magnesium tin telluride Mg₂SnTe₃ (P-3m1) by DFT-PBEsol → D(E) averaged from about 0.2 eV below to about 0.2 eV above EF 0.045 states/eV per atom, Hill shear modulus 26.99 GPa, VRH Young's modulus 68.31 GPa, elastic stiffness coefficient c11 81.65 GPa, elastic stiffness coefficient c12 28.88 GPa, elastic stiffness coefficient c13 34.36 GPa
Cu2MnSiSSe3 (Cm) by DFT-PBEsol → Hill shear modulus 24.21 GPa, VRH Young's modulus 65.58 GPa, highest spin moment of any atom 4.128 Bohr magnetons, Poisson's ratio (Voigt–Reuss–Hill average) 0.354, longitudinal acoustic velocity (polycrystalline average) 4.668 km s⁻¹, shear sound speed (polycrystalline) 2.217 km s⁻¹
L12 PdCu3 (Pm-3m), -1.5% uniaxial strain along [110] by DFT (LDA) → calculated band gap 0.00 eV [experiment: unstrained PdCu3 (Fm-3m): band gap 0 eV (a metal, no gap)]
Mn₃Al₅ intermetallic (P4/mmm) by RPA@PBEsol (remark: doubtful: it includes the strain energy of another functional's geometry) → E_f -0.21 eV/atom
VCu₃ intermetallic (Pm-3m) by r2SCAN+SOC → D(E) averaged from about 0.2 eV below to about 0.2 eV above EF 0.508 states/eV per atom, highest spin moment of any atom 2.352 Bohr magnetons, maximum absolute site-resolved orbital moment m_orb 0.012 Bohr magnetons
In7PN4Sb2 (R3m) by GAM (remark: doubtful: it includes the strain energy of another functional's geometry) → E_f 0.40 eV/atom
La₂RhNiB₂N₂ (P-4m2) by PET-OMat-S (machine-learned potential) → E_f -1.08 eV/atom
CsK₂AsO₄ (I-42m) by DFT-PBEsol → electron effective mass m* 0.43 mₑ
Ag₂TeI₆ (R-3) by HSE06+D3 → electron effective mass m* 1.31 mₑ
Au₇Co intermetallic (Fm-3m) by DFT-PBEsol (remark: not the ground state) → bulk elastic modulus 168 GPa
strontium bismuth oxide Sr₂Bi₂O₇ (C2/m) by DFT-PBEsol → Debye temperature derived from elastic moduli 224.7 K
BaFe2Se4 (I4/m) by DFT (LDA) (remark: not the ground state) → net magnetization 0.00 Bohr magnetons per atom
zinc lead hydride ZnPbH₆ (R-3m) by hybrid DFT (HSE06) (remark: doubtful: it includes the strain energy of another functional's geometry) → E_f 0.69 eV/atom
C34H26 (P-1) by rVV10 (remark: without LO-TO splitting) → ω_max(Γ) 3118 cm-1
TaPt5 (C2/m) by DFT (LDA) → E_f -0.56 eV/atom
Nb₂Ru₅Ni intermetallic (Pmmm) by PET-OMat-S (machine-learned potential) → Hill shear modulus 115.1 GPa, VRH Young's modulus 299.2 GPa, Poisson's ratio (Voigt–Reuss–Hill average) 0.299, longitudinal acoustic velocity (polycrystalline average) 6.108 km s⁻¹, shear sound speed (polycrystalline) 3.268 km s⁻¹, Debye temperature derived from elastic moduli 446.2 K